First-principles data

An O atom (bonded to 3 Ga at 1.86 to 1.99 Å) in amorphous Ga2O3 (quenched, defect-free, sample ID 4) was studied in HSE06 on r²SCAN geometries (remark: such values missed their lab check; a learned potential made the glass), where its ¹⁷O quadrupole coupling constant (C_Q) equals 5.61 MHz.
the gas-phase ion-pair formation e⁻ + TiCpCl → TiCp⁺ + Cl⁻ + e⁻ was studied in ωB97M-V//ωB97X-D3(BJ) (remark: not checked against measurements), where its 0 K thermochemical limit for the reaction equals 7.37 eV.